Computed values

Cs2TlUCl6 [P21/c]; r²SCAN+rVV10; density ρ 4.26 g/cm^3; formation energy with respect to competing phases 25 meV atom⁻¹; E_coh 3.90 eV/atom
hexagonal Cs3O [P63/mcm]; r²SCAN+D3; density ρ 2.78 g/cm^3; formation energy with respect to competing phases 0 meV atom⁻¹; total density of states (TDOS) at EF 0.48 per eV per atom
rhombohedral KBiO3 [R-3]; r²SCAN+rVV10; density ρ 5.84 g/cm^3; formation energy with respect to competing phases -38 meV atom⁻¹; E_coh 3.72 eV/atom
trigonal BiRhWO6 [P3]; DFT-r2SCAN; density ρ 8.36 g/cm^3; E_coh 5.27 eV/atom
GaAlO3 [Pna21]; r²SCAN+rVV10; density ρ 5.03 g/cm^3; formation energy with respect to competing phases 28 meV atom⁻¹; E_coh 5.80 eV/atom
NaCl-type ScS; DFT-r2SCAN; density ρ 3.62 g/cm^3; formation energy with respect to competing phases 16 meV atom⁻¹; E_coh 5.60 eV/atom; total density of states (TDOS) at EF 0.51 per eV per atom; vs observed: density = 3.66 g/cm³ (x-ray)
orthorhombic W2NiRu [Cmcm]; DFT-r2SCAN; density ρ 15.77 g/cm^3; formation energy with respect to competing phases 79 meV atom⁻¹; E_coh 6.68 eV/atom; total density of states (TDOS) at EF 0.70 per eV per atom
UPtSn [F-43m]; r²SCAN+rVV10; density ρ 12.54 g/cm^3; formation energy with respect to competing phases 12 meV atom⁻¹; E_coh 5.92 eV/atom
monoclinic SrCaMgTeO6 [Pc]; DFT-r2SCAN; density ρ 5.15 g/cm^3; formation energy with respect to competing phases 14 meV atom⁻¹; E_coh 5.03 eV/atom
tetragonal Be2GeSiN4 [I-4]; DFT-r2SCAN; density ρ 4.15 g/cm^3; formation energy with respect to competing phases 7 meV atom⁻¹; E_coh 5.49 eV/atom
rhombohedral Na8UO6 [R-3]; DFT-r2SCAN; density ρ 4.19 g/cm^3; formation energy with respect to competing phases 117 meV atom⁻¹; E_coh 3.95 eV/atom
LiMg6InO8 [I4/mmm]; r²SCAN+rVV10; density ρ 4.30 g/cm^3; formation energy with respect to competing phases 25 meV atom⁻¹; E_coh 5.12 eV/atom
pyrochlore La2Ce2O7; r²SCAN+rVV10; density ρ 6.42 g/cm^3; E_coh 7.10 eV/atom
orthorhombic TmAuS2 [Pnma]; DFT-r2SCAN; density ρ 7.76 g/cm^3; formation energy with respect to competing phases 32 meV atom⁻¹
monoclinic Cs2TiSi2Te6 [C2/m]; r²SCAN+rVV10; density ρ 4.69 g/cm^3; formation energy with respect to competing phases 16 meV atom⁻¹; E_coh 3.51 eV/atom
hexagonal NaLiTlMgSbSe4 [P63mc]; DFT-r2SCAN; density ρ 5.05 g/cm^3; formation energy with respect to competing phases 33 meV atom⁻¹; E_coh 3.07 eV/atom
1T-ZrTe2 [P-3m1]; DFT-r2SCAN; density ρ 5.89 g/cm^3; formation energy with respect to competing phases -86 meV atom⁻¹; E_coh 4.48 eV/atom; total density of states (TDOS) at EF 0.14 per eV per atom; vs observed: density = 6.38 g/cm³, cohesive energy = 4.58 eV per atom (heats of formation)
tetragonal Cs2HgO2 [I4/mmm]; r²SCAN+rVV10; density ρ 6.04 g/cm^3; formation energy with respect to competing phases -221 meV atom⁻¹; E_coh 2.80 eV/atom
Nb9Ga4C8 [R-3m]; DFT-r2SCAN; density ρ 7.34 g/cm^3; formation energy with respect to competing phases 19 meV atom⁻¹
orthorhombic Sr2SiO4 [Pnma]; DFT-r2SCAN; density ρ 3.96 g/cm^3; formation energy with respect to competing phases 53 meV atom⁻¹; E_coh 6.05 eV/atom; vs observed: density = 4.5 g/cm³ (orthorhombic, 298 K)
orthorhombic Zr3N4 [Cmcm]; DFT-r2SCAN; density ρ 6.38 g/cm^3; formation energy with respect to competing phases 31 meV atom⁻¹; E_coh 6.95 eV/atom; vs observed: Zr3N4 (phase not stated): density = 5.9 g/cm³
tetragonal NaAg3Hg2Ge2S8 [P-4]; DFT-r2SCAN; density ρ 5.05 g/cm^3; formation energy with respect to competing phases 8 meV atom⁻¹; E_coh 3.04 eV/atom
cubic CuGa5O8 [F-43m]; DFT-r2SCAN; density ρ 6.22 g/cm^3; formation energy with respect to competing phases 82 meV atom⁻¹; E_coh 4.76 eV/atom
Sr3IrO6 [Ia-3]; r²SCAN+rVV10; density ρ 5.85 g/cm^3; formation energy with respect to competing phases 168 meV atom⁻¹; E_coh 5.25 eV/atom